Calculated properties

formula  space group  system  method  result
Cr₂FeCo₉  P4/mmm, No. 123  -  r²SCAN  calculated band gap 0.0 eV
Cs6MoP4  P63mc  -  r²SCAN+rVV10  calculated band gap 0.6 eV
Ag₃CoCl₂F₆  P1̄, No. 2  -  HSE06  sizes of the largest moments within atomic spheres (Co) 3.11 μB; sizes of the largest moments within atomic spheres (Ag) 0.49 μB; sizes of the largest moments within atomic spheres (F) 0.16 μB
GeTaS2  P63/mmc  -  r²SCAN  permittivity at 633 nm (ε1) 9.2; permittivity at 633 nm (ε2) 13
AgAuCr₂Se₄  P6̄m2, No. 187  -  r²SCAN shifted to the HSE06 gap  refractive index at long wavelengths 3.00; electronic permittivity 8.99; refractive index at 589 nm 3.73; birefringence at long wavelengths 0.185; birefringence at 589 nm 0.062; onset of direct absorption at 1 per μm 1.96 eV
HfTaN3  Pnma  -  r²SCAN  mean Bader charge (Hf) 2.40 e; mean Bader charge (Ta) 2.60 e; mean Bader charge (N) -1.67 e
Ba4Sn2Bi5  P2/m  119Sn Mössbauer spectrum  r²SCAN+rVV10  isomer shift against CaSnO3 or SnO2 (Sn) 2.22 mm/s; quadrupole splitting (Sn) 1.40 mm/s; field gradient Vzz (Sn) -16.4 ×10²¹ V/m²; field gradient's asymmetry (Sn) 0.42
Li₂AgPb  F4̄3m, No. 216  -  r²SCAN  mean interband ε2 from 800 to 2500 nm 11
Fr3Mn2O8  R-3m  -  HSE06  calculated gap of one spin 3.76 eV
Sr₂PrPaBi₄  P2/m, No. 10  -  r²SCAN+rVV10 shifted to the HSE06 gap  refractive index at long wavelengths 4.28; electronic permittivity 18.3; refractive index at 589 nm 3.25; birefringence at long wavelengths 0.488; birefringence at 589 nm 0.333; onset of direct absorption at 1 per μm 0.43 eV
CsFe₂PdBr₈  P1, No. 1  -  r²SCAN+U+rVV10 shifted to the HSE06 gap  calculated onset above band gap 0.03 eV; onset of direct absorption at 10 per μm 1.79 eV; direct absorption at 589 nm 13 per μm; efficiency of an ideal solar cell 0.5 μm thick by direct absorption 30.2 %
LaNi₂Au₃  P6/mmm, No. 191  -  r²SCAN  colour CIELAB (L*) 81; colour CIELAB (a*) 5; colour CIELAB (b*) 1; colour CIELAB (C*) 5
C₃H₄CdIN₃S  P2₁/c, No. 14  -  r²SCAN+rVV10 shifted to the HSE06 gap  refractive index at long wavelengths 1.85; electronic permittivity 3.42; refractive index at 589 nm 1.90; birefringence at long wavelengths 0.143; birefringence at 589 nm 0.156; Abbe number 25
MgMnInCl₅  C2/c, No. 15  -  r²SCAN+U+rVV10 shifted to the HSE06 gap  refractive index at long wavelengths 1.84; electronic permittivity 3.40; refractive index at 589 nm 1.89; birefringence at long wavelengths 0.039; birefringence at 589 nm 0.040; Abbe number 25
Ti₃BO  Cmcm, No. 63  -  r²SCAN  resistivity times mean free path along worst axis 18.0 ×10⁻¹⁶ Ω m²
RbCr₄O₈  I4/m, No. 87  -  r²SCAN+U  permittivity at 633 nm (ε1) 2.3; permittivity at 633 nm (ε2) 1.1